Simulation summary

Mo3W2TaC6 (P3m1, #156), -0.75% biaxial strain in the (0001) plane by DFT (r2SCAN) -> density of electronic states g(E) within roughly 0.4 eV on either side of the Fermi level 0.262 states/eV per atom, strain energy E_s 3.108 meV per atom, average in-plane normal stress (+ tensile, − compressive) -6.307 GPa
W2Nb2SSe7 (P3m1) by r2SCAN+D3(BJ) (remark: doubtful) -> density of electronic states g(E) within roughly 0.4 eV on either side of the Fermi level 0.368 states/eV per atom
ordered Hf0.125Ti0.875Si (Cm, #8), -0.8% uniaxial strain along [010] by DFT (r2SCAN) -> density of electronic states g(E) within roughly 0.4 eV on either side of the Fermi level 0.363 states/eV per atom, strain energy E_s 0.783 meV per atom, σ_uniaxial (tensile > 0) -1.807 GPa
Pt3La3As4 (I-43d, #220) by DFT (PBEsol) -> density of electronic states g(E) within roughly 0.4 eV on either side of the Fermi level 0.785 states/eV per atom
MoVGe4 (P21/m, #11), -3% uniaxial strain along [100] by DFT (PBEsol) -> density of electronic states g(E) within roughly 0.4 eV on either side of the Fermi level 0.436 states/eV per atom, strain energy E_s 10.12 meV per atom, σ_uniaxial (tensile > 0) -7.029 GPa
CoTiSi (Pnma, #62), +3.6% shear strain between [100] and [010] by DFT (PBEsol) -> density of electronic states g(E) within roughly 0.4 eV on either side of the Fermi level 0.767 states/eV per atom, strain energy E_s 6.908 meV per atom, shear stress σ_s 4.835 GPa
Sn3GePb3 (Cm, #8) by DFT (r2SCAN) -> density of electronic states g(E) within roughly 0.4 eV on either side of the Fermi level 0.169 states/eV per atom
YB4 (yttrium tetraboride) (P4/mbm, #127) by DFT (PBE) -> density of electronic states g(E) within roughly 0.4 eV on either side of the Fermi level 0.112 states/eV per atom
HfWV2N4 (P3m1, #156) by DFT (PBE) -> density of electronic states g(E) within roughly 0.4 eV on either side of the Fermi level 0.383 states/eV per atom
AlBAs2 (Amm2) by PBE+D4 -> density of electronic states g(E) within roughly 0.4 eV on either side of the Fermi level 0.116 states/eV per atom
Hf6C5 (C2/m, #12), +2.4% biaxial strain in the (001) plane by DFT-LDA -> density of electronic states g(E) within roughly 0.4 eV on either side of the Fermi level 0.242 states/eV per atom, strain energy E_s 22.10 meV per atom, average in-plane normal stress (+ tensile, − compressive) 10.76 GPa
VLaNaO4 (I4mm, #107), no spin by rSCAN (remark: doubtful) -> density of electronic states g(E) within roughly 0.4 eV on either side of the Fermi level 0.448 states/eV per atom
ordered In0.5Ga1.5BiN3 (P31m, #157) by DFT (PBEsol) -> density of electronic states g(E) within roughly 0.4 eV on either side of the Fermi level 0.088 states/eV per atom
δ-MoN (P63mc) by DFT-LDA -> density of electronic states g(E) within roughly 0.4 eV on either side of the Fermi level 0.410 states/eV per atom
Si7C9 (Pmm2, #25) by r2SCAN+rVV10 -> density of electronic states g(E) within roughly 0.4 eV on either side of the Fermi level 0.052 states/eV per atom
Mo3VSe8 (Pmm2), +3% shear strain between [001] and [010] by PBE+D3(BJ) -> density of electronic states g(E) within roughly 0.4 eV on either side of the Fermi level 0.284 states/eV per atom, strain energy E_s 1.135 meV per atom, shear stress σ_s 0.591 GPa
Ni6FeMn (P4/mmm, #123), at 10 GPa by DFT-LDA -> density of electronic states g(E) within roughly 0.4 eV on either side of the Fermi level 0.942 states/eV per atom, spin polarization near the Fermi level -12.04 %, maximum site-projected spin moment 2.813 μB
TaNb3O8 (P2/m) by DFT (PBEsol) -> density of electronic states g(E) within roughly 0.4 eV on either side of the Fermi level 0.441 states/eV per atom
orthorhombic NiTiSi, +2% biaxial strain in the (001) plane by DFT (PBE) -> density of electronic states g(E) within roughly 0.4 eV on either side of the Fermi level 0.604 states/eV per atom, strain energy E_s 9.622 meV per atom, average in-plane normal stress (+ tensile, − compressive) 5.877 GPa
Hf2VN3 (P2/m) by DFT (PBEsol) -> density of electronic states g(E) within roughly 0.4 eV on either side of the Fermi level 0.432 states/eV per atom, spin polarization near the Fermi level 18.31 %, maximum site-projected spin moment 1.216 μB
Ti8C5 (R-3m, #166), -3.6% biaxial strain in the (0001) plane by DFT-LDA -> density of electronic states g(E) within roughly 0.4 eV on either side of the Fermi level 0.494 states/eV per atom, strain energy E_s 47.34 meV per atom, average in-plane normal stress (+ tensile, − compressive) -18.75 GPa
Sn2Si4C3Ge3 (P3m1, #156) by vdW-DF-cx -> density of electronic states g(E) within roughly 0.4 eV on either side of the Fermi level 0.262 states/eV per atom
FeSb2O4 (P42/mbc, #135) by DFT (PBE) -> density of electronic states g(E) within roughly 0.4 eV on either side of the Fermi level 0.376 states/eV per atom, spin polarization near the Fermi level -88.73 %, maximum site-projected spin moment 3.587 μB; vs expt.: ordered moment 3.8 μB (for Fe, 4.2 K)
Sn6C5Ge (P3m1, #156) by DFT-LDA -> density of electronic states g(E) within roughly 0.4 eV on either side of the Fermi level 0.132 states/eV per atom